Cl on Si's site in diamond cubic Si (Fd-3m) (charge 0, spin 1/2, about C1 symmetry, nucleus: Si with 4 Si at 2.35 to 2.36 Å, 3.65 Å from the atom with the most spin) was studied in r2SCAN on HSE06 geometries (remark: may be spin-contaminated; the isotropic part lacks core polarization), where its ²⁹Si isotropic hf coupling (Axx + Ayy + Azz)/3 equals -32.2 MHz and its anisotropic part b of the silicon-29 hyperfine interaction (where A∥ = a + 2b) equals -2.66 MHz.
Within HSE06 ΔSCF on r2SCAN geometries, a hydroxyl's O at interstitial H (charge +1) in amorphous multicomponent oxide with In, Ga and Zn cations in a mole ratio of 5:1:6 (remark: a learned potential made the glass; some sites aren't minima in HSE06; some sites include a lasting rearrangement of the glass) is found to have a site-to-site variation (1σ) in the O 1s core-level shift across 30 sites of 0.40 eV.
Within G0W0@ωB97X-D3(BJ)//ωB97X-D3(BJ), gaseous AlCl(PH3) (name: chloro(phosphine)aluminium) (remark: not checked against measurements) is found to have a binding energy of occupied level 8, counted from the highest, with levels of like energy grouped of 21.4 eV and a binding energy of occupied level 9, counted from the highest, with levels of like energy grouped of 24.1 eV.
gaseous TiH(iPr)3 (name: hydridotriisopropyltitanium) was studied in G0W0@ωB97X-D3(BJ)//ωB97X-D3(BJ) (remark: not checked against measurements), where its binding energy of occupied level 7, counted from the highest, with levels of like energy grouped equals 14.0 eV, its binding energy of occupied level 8, counted from the highest, with levels of like energy grouped equals 14.6 eV, its binding energy of occupied level 9, counted from the highest, with levels of like energy grouped equals 15.1 eV, its binding energy of occupied level 10, counted from the highest, with levels of like energy grouped equals 15.5 eV, its binding energy of occupied level 11, counted from the highest, with levels of like energy grouped equals 18.7 eV and its binding energy of occupied level 12, counted from the highest, with levels of like energy grouped equals 18.7 eV.
Na on C's site in C (Fd-3m) (net spin 2 μB at charge +1 and 3 μB at charge 0, in a metastable form at charge +1) was studied in DD-r2SCAN (remark: may be a broken-symmetry spin state), where its ΔQ (+1/0) equals 0.26 amu^½ Å and its largest atom displacement on changing charge state, +1/0 equals 0.03 Å.
Within r2SCAN meta-GGA, wurtzite AlN with Zr on 6.25% of the cation sites and compensating vacancies on 2.08% of the cation sites ((0001) film at +3% biaxial strain, one quasi-random Al44Zr3N48 cell, lowest unconstrained path found for polarization reversal in 48 formula units) (remark: not checked against measurements) is found to have a ferroelectric switching energy barrier of 58.7 meV per formula unit.
B1-phase GaN with Ca occupying 8.33% and Nb occupying 4.17% of cation sites (zero external stress, random alloy modelled by one Ga₄₂Ca₄Nb₂N₄₈ SQS) was studied in r2SCAN+rVV10 (remark: the same calculation in HSE06 missed its lab check), where its calculated electronic band gap (counting any defect levels) equals 1.6 eV.
Zr incorporated on the Mg sublattice in magnesium oxide (Fm3̄m, no. 225) (charge +1, spin 1/2, about D4h symmetry, nucleus: Zr with 6 O at 2.10 to 2.18 Å, part of the defect and with the most spin) was studied in PBEsol on HSE06 geometries, where its N↑ − N↓ in the atom's Voronoi cell equals 0.644 electrons.
α-In₂Se₃-prototype monolayer GaInS₂Se (top to bottom S-In-Se-Ga-S) (ref. polar phase with the 4-coordinated metal on the bottom, AbCaB stacking with both metals 6-coordinated and the central anion centred, polar-phase lattice constant) was studied in HSE06 on r2SCAN+rVV10 geometries (remark: not checked against measurements), where its total-energy difference E − E(polar) equals 424.62 meV per 5-atom cell.
Within PBE0-D3(BJ)/SMD//B3LYP-D4, the cleavage of the Mo–O bond by aqueous H₂PO₄⁻ in the MoO₂(OH)-OMoO₂OH cluster model of MoO₃ (3 additional explicit H₂O, etchant at 1 mol L⁻¹, path starting with binding of the new group at the metal center) (remark: this method missed its lab check; includes the metal's uptake of water; the metal may hold too few waters; forms with a further bridge, which can be much lower, were left out) is found to have a relative free energy ΔG of IM1 at 25 °C (bond still intact, new ligand other than water at the metal centre, separated reactants taken as zero) of -50.4 kJ/mol, a relative free energy of the second transition structure (H transfer) at 25 °C, with the sum of the isolated reactants set to zero of -9.3 kJ/mol, a ΔG(separated reactants → Int2) at 25 °C, with the bond still intact and a new ligand other than water on the metal of -28.7 kJ/mol and a Gibbs free energy change from the isolated reactants to transition state 3 (molybdenum–oxygen bond scission) at 25 °C of -9.0 kJ/mol.
The band of the bend of OH bonded to Si (the 2nd highest in wavenumber of 3 such; one mode per cell) at the reacting site after the step O-H* + O-MoOCl3* → (O)2MoOCl2* + HCl (earlier: MoOCl4 binds at O-H and loses Cl as HCl) on amorphous SiO₂ with 4.1 OH/nm² (simulation cell of 1.5 nm²) was studied in DFT (PBEsol) (remark: not checked against measurements; one small patch, and a learned potential made the glass; another conformer than in r2SCAN+rVV10; the product may have lower forms), where its IR intensity per cell with the field normal to the surface equals 17 km/mol.
the initial complex formed by MoI₄ and SiHCl₃ en route to Mo(SiCl₃)I₃ and HI via gas-phase silylation (spin multiplicity 3) was studied in ωB97M-V//ωB97X-D3(BJ) (remark: not checked against measurements), where its enthalpy change from the free reactants at 298 K equals -10.9 kJ/mol.